Mg$_7$In [#12], neutral In on the Mg site ($\mathrm{In_{Mg}}$) (next to 12 Mg), 32-atom cell; HISS; N(E) within ~0.4 eV of E$_F$ 0.350 states/eV per atom